Simulation summary

Crystal & Functional & Result \\
\hline
cubic BeTe(110) on a tetragonal Sr3Ti2O7(001) substrate, lattice match 2 & r2SCAN+rVV10 with HSE06 band edges & ΔEv (BeTe relative to Sr3Ti2O7) -0.391 eV; ΔEc (BeTe relative to Sr3Ti2O7) -1.46 eV \\
tetragonal AgGaSe2(101) on a tetragonal Ba2HfS4(110) substrate & r2SCAN+rVV10 with HSE06 band edges & ΔEv (AgGaSe2 relative to Ba2HfS4) 0.904 eV; ΔEc (AgGaSe2 relative to Ba2HfS4) 0.669 eV \\